Simulation summary

clean Si<sub>0.5</sub>Ge<sub>0.5</sub>(100)-p(2×2) with buckled dimers, C atom (bonded to 2 F and C, and to Ge of the surface) of intact adsorbed hexafluorobutadiene, coverage 0.82 per nm²
functional: r²SCAN ΔSCF on r²SCAN+rVV10 geometries
remark: not checked against measurements; one random arrangement of the alloy
C 1s XPS chemical shift referenced to the C atom bonded to C and 2 F in the free C<sub>4</sub>F<sub>6</sub> molecule: -2.54 eV
initial-state C 1s CLS vs. C with 2 F and one C as nearest neighbors in C<sub>4</sub>F<sub>6</sub> vapor: -0.40 eV
relaxation contribution to the C 1s chemical shift, referenced to carbon bonded to 2 F and one C in the free C<sub>4</sub>F<sub>6</sub> molecule: -2.14 eV

Ag at the coincidence interface of Ru(0001) with Ta-terminated WC-type TaN(0001), substituting on the most compressed Ru site, one solute atom per 1.01 nm², matched at 16:13 surface cells, rotated by 13.9°, TaN strained by 2.2% and 2.2%
functional: r²SCAN
remark: not checked against measurements; an idealized interface, with no sites tried inside the TaN
solute segregation energy, referenced to a substitutional site in bulk Ru (negative values favour segregation): 0.06 eV

stibnite Sb<sub>2</sub>S<sub>3</sub>, Ge substitutional on Sb, on the 4c site with 5 S neighbours at a mean 2.70 Å
functional: G0W0 from r²SCAN + r²SCAN+rVV10 relaxation energies
remark: not converged with the cell's size; not checked against measurements
transition level (1+/1−) above E<sub>v</sub>: 0.71 eV

SnS<sub>2</sub> under PtSSe (S-Pt-Se from the bottom), AbC BaC-stacked bilayer, sites lettered from the bottom, anions in capitals, strained to a common lattice
functional: optB86b-vdW
remark: not checked against measurements
valence band edge referenced to the upper vacuum level: -5.541 eV
E<sub>C</sub> − E<sub>vac</sub>,top: -4.900 eV

amorphous In-Zn oxide (In:Zn = 1:1), In atom (neighbours O at 2.13, 2.14, 2.15, 2.15, 2.27 and 2.51 Å; nearest metal In at 3.24 Å; 2.68 Å from the defect) at interstitial H (charge +1; as a hydroxyl; nearest metals In at 2.6 Å, In at 2.7 Å, In at 2.7 Å, In at 2.8 Å and In at 2.9 Å)
functional: HSE06 ΔSCF on r²SCAN geometries
remark: not checked against measurements; a learned potential made the glass; without the cell's charged background, about 0.2 eV higher per unit of positive charge
In 3d core-level binding energy shift relative to the In average in the defect-free film: 0.50 eV

MFM capacitor of P4mm-phase PbZr<sub>0.5</sub>Ti<sub>0.5</sub>O<sub>3</sub> (001) with its O-terminated IrO<sub>2</sub>(101) top and bottom electrodes shorted, 11 cation planes thick, ending in (Zr,Ti)O2, ordered alloy, rutile IrO2 strained to fit the film, abrupt single-domain model, planes counted from the interface that the polarization points away from
functional: r²SCAN+rVV10
remark: not checked against measurements; the electrode is strained by up to 5.9%; an electrode reconstructed
layer-resolved out-of-plane cation–anion polar shift (cation layer 1): 0.33 angstrom
layer-resolved out-of-plane cation–anion polar shift (cation layer 2): 0.68 angstrom
layer-resolved out-of-plane cation–anion polar shift (cation layer 3): 0.27 angstrom
layer-resolved out-of-plane cation–anion polar shift (cation layer 4): 0.31 angstrom
layer-resolved out-of-plane cation–anion polar shift (cation layer 5): 0.25 angstrom
layer-resolved out-of-plane cation–anion polar shift (cation layer 6): 0.33 angstrom

the sublimation K4(OSiMe3)4(s) → K4(OSiMe3)4(g), molecular crystal, space group F-43c, 2 formula units per primitive cell
functional: r²SCAN-D4//rev-vdW-DF2
remark: the same calculation in rev-vdW-DF2 missed its lab check on differences between like compounds
sublimation energy at 0 K without ZPE: 177.3 kJ/mol
heat of sublimation at 298 K: 170.2 kJ/mol
change in D4 dispersion energy on sublimation (static, gas minus crystal): 91.8 kJ/mol

fluorinated α-phase Al<sub>2</sub>O<sub>3</sub>(0001) with 15.3 F per square nanometre, ligand transfer F* + SiH2Cl2 → Cl* + SiH2FCl, which hands Cl to a top Al atom (originally bonded to 3 O and 3 F), 1.37 nm² cell
functional: r²SCAN+rVV10
remark: not checked against measurements; a surface atom is also pulled from its site
reaction energy to the adsorbed products, referenced to the separated reactants, excluding desorption: 1.82 eV